Relaxed structures from a DFT study of these cases:
- bulk wurtzite GaN; stress-free
- bulk rock-salt VN; stress-free
- a shorted capacitor of wurtzite GaN (0001) between V-ended VN(111) electrodes; 8 cation planes thick, rock-salt VN strained to fit the film, single domain

They can include metastable forms, forms that only their symmetry keeps from distorting, and reference structures, such as a clean host or a free molecule. Many lattices were held, and may come from another functional. Learned potentials proposed many of the starting structures, and made any amorphous part.

A periodic stack of film and electrode (56 Ga, 92 N and 45 V atoms), relaxed in r2SCAN+rVV10 with its third lattice vector free:
193
Lattice="-1.5906 8.2652 0 -7.9532 2.7551 0 0.6642 -2.818 32.8553" pbc="T T T"
Ga -4.78 2.426 0.09
Ga -7.625 3.01 0.09
Ga -3.466 5.314 0.058
Ga -6.417 5.997 0.128
Ga -4.391 8.221 0.07
N -1.535 2.696 1.864
N -3.156 5.439 1.942
N -7.903 8.233 1.86
N -4.709 2.665 1.962
N -7.853 2.755 1.951
N -6.27 5.48 2.005
N -4.656 8.213 1.96
Ga -1.522 6.382 2.52
Ga -1.503 0.903 2.622
Ga -6.261 3.649 2.64
Ga -3.106 3.597 2.594
Ga -7.906 6.402 2.586
Ga -6.307 9.084 2.592
Ga -4.696 6.387 2.661
N -1.515 0.877 4.543
N -3.11 3.615 4.523
N -7.896 6.382 4.523
N -1.528 6.383 4.481
N -6.292 9.121 4.524
N -6.285 3.626 4.557
N -4.697 6.385 4.572
Ga -7.883 2.696 5.193
Ga -4.699 2.696 5.2
Ga -1.521 2.71 5.209
Ga -6.301 5.468 5.204
Ga -3.099 5.458 5.191
Ga -7.896 8.221 5.181
Ga -4.699 8.222 5.213
N -7.887 2.702 7.123
N -4.701 2.705 7.126
N -1.521 2.707 7.134
N -6.298 5.464 7.129
N -3.109 5.458 7.121
N -7.888 8.219 7.113
N -4.704 8.219 7.136
Ga -1.522 0.868 7.796
Ga -6.297 3.625 7.786
Ga -3.112 3.625 7.795
Ga -7.883 6.385 7.792
Ga -4.702 6.376 7.791
Ga -1.522 6.376 7.79
Ga -6.299 9.135 7.792
N -4.71 0.874 9.718
N -1.526 0.871 9.724
N -6.295 3.629 9.715
N -3.115 3.627 9.721
N -7.88 6.386 9.717
N -4.707 6.379 9.721
N -1.524 6.379 9.715
Ga -7.883 2.706 10.376
Ga -4.708 2.711 10.385
Ga -1.517 2.715 10.378
Ga -6.297 5.461 10.392
Ga -3.114 5.465 10.384
Ga -7.888 8.22 10.384
Ga -4.714 8.217 10.384
N -7.88 2.708 12.297
N -4.709 2.71 12.316
N -1.509 2.724 12.302
N -6.301 5.46 12.329
N -3.109 5.464 12.313
N -7.891 8.225 12.307
N -4.719 8.216 12.316
Ga -1.517 0.879 12.934
Ga -4.726 0.876 12.987
Ga -6.304 3.617 12.997
Ga -3.108 3.62 12.966
Ga -7.882 6.407 13.001
Ga -4.7 6.371 12.979
Ga -1.518 6.394 12.979
N -1.532 0.892 14.835
N -4.751 0.878 14.923
N -6.303 3.604 14.935
N -3.098 3.608 14.89
N -7.872 6.427 14.942
N -4.692 6.359 14.922
N -1.516 6.409 14.9
Ga -3.134 -0.019 15.467
Ga -3.055 5.434 15.54
Ga 0.04 -0.04 15.649
Ga -4.685 2.71 15.596
Ga -1.498 2.71 15.552
Ga -6.313 5.441 15.564
Ga -7.922 8.264 15.73
N -3.03 -0.043 17.38
N -1.39 2.575 17.483
N -4.547 2.696 17.511
N -6.217 5.393 17.493
N -2.932 5.376 17.472
Ga -1.185 0.607 17.725
Ga -4.556 6.367 17.854
Ga -1.067 5.778 18.236
Ga -2.897 3.56 18.337
Ga -4.271 1.011 18.473
Ga -5.852 3.722 18.518
Ga -7.804 6.035 18.466
N -0.949 0.136 19.584
N -4.655 6.488 19.714
V -0.905 4.454 20.638
V 0.073 -1.089 20.728
V -2.482 -0.249 20.746
V -0.424 1.549 20.825
V -3.649 5.333 20.826
V -6.19 6.253 20.83
V -5.175 0.701 20.879
V -3.102 2.605 20.922
V -5.755 3.494 21.016
N -1.453 2.908 21.788
N -3.589 1.015 21.915
N -6.289 1.906 21.872
N -6.828 4.753 21.941
N -2.049 5.632 21.9
N -7.343 7.434 21.896
N -1.004 0.067 22.047
N -4.125 3.797 21.973
N -4.649 6.546 22.073
V -2.059 1.461 23.149
V -4.712 2.24 23.148
V -7.295 3.151 23.133
V -8.439 8.653 23.061
V -2.517 3.944 23.195
V -5.221 4.969 23.185
V -7.936 5.909 23.193
V -5.765 7.8 23.202
V -3.154 6.831 23.372
N -0.464 1.566 24.341
N 0.135 -1.103 24.371
N -2.619 -0.101 24.386
N -5.257 0.705 24.375
N -5.774 3.463 24.419
N -0.995 4.452 24.377
N -3.635 5.196 24.373
N -6.271 6.238 24.375
N -3.134 2.516 24.455
V -1.07 0.003 25.628
V -1.366 2.862 25.569
V -6.952 4.819 25.596
V -2.174 5.777 25.6
V -4.526 6.545 25.562
V -6.166 1.885 25.673
V -4.243 3.68 25.694
V -7.404 7.349 25.665
V -3.737 1.045 25.757
N -7.353 3.177 26.718
N -2.561 4.103 26.685
N -4.195 -0.619 26.808
N -6.867 0.4 26.844
N -5.24 5.025 26.788
N -2.037 1.373 26.863
N -1.535 -1.428 26.986
N -4.715 2.313 26.997
N -7.91 5.904 26.976
V -5.197 0.706 27.935
V -2.684 -0.129 27.974
V -1.153 4.376 28.028
V 0.129 -0.973 28.068
V -0.344 1.523 28.109
V -3.064 2.762 28.084
V -5.927 3.615 28.099
V -3.628 5.151 28.059
V -6.259 6.097 28.11
N -3.656 1.06 29.281
N -6.289 1.947 29.306
N -1.517 2.859 29.291
N -2.071 5.625 29.288
N -4.714 6.504 29.304
N -7.354 7.466 29.272
N -1.017 0.085 29.353
N -4.227 3.777 29.398
N -6.852 4.682 29.513
V -1.543 -1.434 30.546
V -4.151 -0.486 30.494
V -6.826 0.407 30.495
V -2.041 1.356 30.495
V -4.719 2.207 30.585
V -7.415 3.084 30.627
V -2.565 4.088 30.553
V -7.895 5.981 30.56
V -5.273 5.036 30.679
N -1.46 2.902 31.718
N -3.572 1.066 31.836
N -6.346 1.786 31.85
N -2.131 5.611 31.84
N -4.704 6.618 31.862
N -7.315 7.454 31.856
N -4.106 3.71 32.042
Ga -7.228 5.043 32.712
Ga -0.742 0.171 32.756
